DFT-PBEsol gives KCdSb [P4/nmm] (-3% (001) biaxial strain, out-of-plane dimension fixed) (remark: without LO-TO splitting) a highest-frequency Γ mode without LO–TO splitting of 155 cm-1. r2SCAN+D3(BJ)+SOC gives beta-pyrochlore CsOs$_{2}$O$_{6}$ (P = 6 GPa) a volume per atom of 13.9 A^3/atom. PET-OMAD-S (machine-learned potential) predicts that YScAlN$_{3}$ [P3m1] has an isotropic shear modulus μ (Hill approximation) of 116.7 GPa, an E$_{Hill}$ of 292.1 GPa, an elastic stiffness constant C$_{11}$ of 360.8 GPa, an elastic stiffness constant C$_{12}$ of 129.6 GPa, an elastic stiffness constant C$_{13}$ of 92.31 GPa and an elastic stiffness constant C$_{33}$ of 416.2 GPa. DFT-PBEsol predicts that Cu2Al3 [P-3m1] has a volume per atom of 14.5 A^3/atom. DFT-PBE gives Pt$_{2}$GeSi [P4mm] an electronic DOS in a window of about ±0.2 eV centered on the Fermi energy of 0.159 states/eV per atom and an average band velocity magnitude at E$_{F}$ of 7.844 10⁵ m/s. GFN1-xTB (tight binding) predicts that In$_{4}$P$_{3}$As [R-3m] has an isotropic shear modulus μ (Hill approximation) of 46.17 GPa, an E$_{Hill}$ of 119.6 GPa, an elastic stiffness constant C$_{11}$ of 159.7 GPa, an elastic stiffness constant C$_{12}$ of 48.88 GPa, an elastic stiffness constant C$_{13}$ of 83.54 GPa and an elastic stiffness constant C$_{33}$ of 124.0 GPa. WC gives NbGa$_{2}$ [I4/mmm] (P = 9 GPa) an electronic DOS in a window of about ±0.2 eV centered on the Fermi energy of 0.790 states/eV per atom and an average band velocity magnitude at E$_{F}$ of 4.109 10⁵ m/s. DFT-PBEsol predicts that TiNb$_{3}$Rh$_{6}$Al$_{2}$ [P-3m1] has a volume per atom of 14.8 A^3/atom.